DFT results

When Sc on Hf's site in monoclinic HfO2 (space group P21/c) (charge +1, spin 1, about C1 symmetry, nucleus: Hf with 7 O at 2.04 to 2.24 Å, 2.16 Å from the atom with the most spin) is calculated with PBEsol on HSE06 geometries (remark: a lower, rearranged state exists), the Voronoi spin population of the atom is -0.009 electrons.